Simulation summary

wurtzite GaN in P63mc, vacancy of Ga next to interstitial H, charge -1, spin 1/2, about C1 symmetry, nucleus: Ga with 4 N at 1.93 to 1.96 Å, 1.93 Å from the atom with the most spin; HSE06; CQ(⁶⁹Ga) 13.6 MHz; asymmetry parameter η 0.23; atomic spin population (Voronoi partitioning) -0.005 electrons; s-orbital spin population in the atom's PAW sphere -0.006 electrons; p contribution to the site's PAW-sphere spin magnetisation -0.012 electrons; Nd↑ − Nd↓ in the atom's PAW sphere 0.009 electrons
beta-Ga2O3, Si_Ga-V_Ga complex, charge -1, spin 1/2, on the Ga site with 4 O at a mean 1.84 Å and the Ga site with 4 O at a mean 1.84 Å, about Cs symmetry, nucleus: Ga with 6 O at 1.91 to 2.12 Å, 2.01 Å from the atom with the most spin; r2SCAN on HSE06 geometries (remark: this charge is never the stable one); CQ(⁶⁹Ga) 11.7 MHz; atomic spin population (Voronoi partitioning) -0.007 electrons